First-principles data

1. TeO3 (space group C2/m), sheet, 3 layers: TASK valence band maximum below the vacuum level 9.70 eV
2. GaHgTeI (space group P3m1, No. 156), 2D sheet, thickness of 3 layers: r²SCAN+D3(BJ) (remark: doubtful) valence band maximum below the vacuum level 4.24 eV
3. alpha-CaF₂, (311) facet, slab thickness = 6.5 Å: r²SCAN+D4 valence band maximum below the vacuum level 8.36 eV [expt.: CaF2 (Fm-3m): ionisation energy 11.96 eV (printed as work function, counted from valence band top)]
4. SrBaLi₂Sb₂ (space group P3̄m1, No. 164), (112̄0) facet, slab thickness = 12.1 Å: r²SCAN valence band maximum below the vacuum level 3.67 eV
5. RbC (space group Pnma, No. 62), (010) facet, slab thickness = 4.7 Å: HSE valence band maximum below the vacuum level 3.56 eV
6. In₂SrP₂ (space group R3̄m, No. 166), (112̄0) facet, slab thickness = 6.1 Å: HSE valence band maximum below the vacuum level 3.82 eV
7. PbSn2Te3 (space group Immm), (010) surface, 12.7 Å film: HSE valence band maximum below the vacuum level 4.38 eV
8. CdMgSTe (space group R3m, No. 160), (112̄0) facet, slab thickness = 6.5 Å: r²SCAN+D3(BJ)-ATM valence band maximum below the vacuum level 5.74 eV
9. BaMgO2 (space group Pnma), (001) surface, 18.0 Å film: r²SCAN valence band maximum below the vacuum level 4.88 eV
10. AlGaSrSe₄ (space group P4/nbm, No. 125), (100) facet, slab thickness = 7.7 Å: r²SCAN+D3(BJ)-ATM valence band maximum below the vacuum level 6.40 eV
11. Nb₂LaO₆ (space group C2/m, No. 12), (010) facet, slab thickness = 8.1 Å: HSE valence band maximum below the vacuum level 4.18 eV
12. BaCdS2 (space group Pnma), (001) surface, 20.7 Å film: LDA valence band maximum below the vacuum level 5.78 eV
13. TlSe-type In₀.₅Ga₀.₅Se (space group I4/mcm, No. 140), (100) facet, slab thickness = 4.1 Å: LDA valence band maximum below the vacuum level 5.35 eV
14. Ga₃InN₂Sb₂ (space group Cm, No. 8), (010) facet, slab thickness = 7.6 Å: GGA-PBEsol valence band maximum below the vacuum level 4.85 eV
15. TiCl₂ (space group R3m, No. 160), 2D sheet, thickness of 2 layers: r²SCAN+D3(BJ) valence band maximum below the vacuum level 4.37 eV
16. RbCsH₂Cl₄ (space group I422, No. 97), (100) facet, slab thickness = 7.2 Å: GGA-PBEsol valence band maximum below the vacuum level 7.27 eV
17. Hf₃S₂Se₃Te (space group Cm, No. 8), 2D sheet, thickness of 2 layers: rVV10 (remark: doubtful) valence band maximum below the vacuum level 5.18 eV
18. LaAs2 (space group P21/c), (001) surface, 5.1 Å film: r²SCAN valence band maximum below the vacuum level 3.41 eV
19. AuK₅P₂ (space group R3̄m, No. 166), (112̄0) facet, slab thickness = 11.1 Å: HSE valence band maximum below the vacuum level 2.42 eV
20. Al₂Ge₂O₇ (space group P2₁/c, No. 14), (010) facet, slab thickness = 14.4 Å: HSE valence band maximum below the vacuum level 9.03 eV
21. Cd₃SSe₂ (space group P6₃mc, No. 186), (101̄0) facet, slab thickness = 11.0 Å: r²SCAN valence band maximum below the vacuum level 5.96 eV
22. TlIO₄ (space group I4₁/a, No. 88), (001) facet, slab thickness = 12.6 Å: HSE valence band maximum below the vacuum level 8.32 eV
23. beta-NaFeO2-type ZnGeN₂, (010) facet, slab thickness = 12.8 Å: GGA-PBEsol valence band maximum below the vacuum level 6.07 eV
24. ZrHfN₂O (space group I4mm, No. 107), (100) facet, slab thickness = 6.0 Å: r²SCAN+SOC valence band maximum below the vacuum level 4.78 eV